Calculated properties

Sn2SiGeO8 (Immm) by MACE-MPA-0 (machine-learned potential) (remark: doubtful: the cell and its end members may not have kept one structure) => energy relative to the composition-weighted average of SnGeO4 and SnSiO4 in their Immm forms -10.62 meV atom⁻¹